{"compound": "O interstitial near the amorphous HfO2/amorphous In2O3 interface", "system": "1.7 Å into the amorphous HfO2 from interface 2, bonded to 2 In + 1 O at charge +2, bonded to 2 Hf + 1 In at charge -2", "method": "DFT-HSE06", "remark": "one site in one model; includes a wider rearrangement of the stack; the defect moves or rebonds away from this site; not converged with the cell's size; this method missed its lab check", "thermodynamic charge-state transition energy (0/-2) measured from the valence band top of amorphous In2O3 [eV]": 1.63, "depth of the (0/-2) defect level below the conduction band edge of amorphous In2O3 [eV]": 0.40, "thermodynamic charge-state transition energy (0/-2) measured from the valence band top of amorphous HfO2 [eV]": 1.65, "depth of the (0/-2) defect level below the conduction band edge of amorphous HfO2 [eV]": 3.91}